Crystal; System; Theory; Remark; Result
a free-standing (001) film of 2 cation layers cut from polar orthorhombic (Pca21) HfO2; polar axis c, with 2 H2O taken up on each face per 26 Å² cell, faces named by its polarization as cut; HSE06 on r2SCAN+rVV10 geometries; "not checked against measurements; the film left that phase as it relaxed, and what it became depends on the search"; "surface excess energy per unit area relative to the parent crystal and gaseous H2O at 0 K, averaged over both sides -0.121 J m⁻²; energy with respect to the bulk monoclinic (P21/c) phase and isolated H2O at 0 K -26.7 meV per cation"
polar o-phase (Pca21) ZrO2 (001) film with 6 layers of metal ions and vacuum on both sides; polar axis ∥ c, HCl coverage of 1 per 27 Å² cell on each face, face signs from as-cut P; one-shot HSE06 on r2SCAN+rVV10 orbitals and geometries; "not checked against measurements; the film left that phase as it relaxed, and what it became depends on the search"; "surface excess energy per unit area relative to the parent crystal and gaseous HCl at 0 K, averaged over both sides 0.541 J m⁻²; energy with respect to the bulk monoclinic (P21/c) phase and isolated HCl at 0 K 212.7 meV per cation"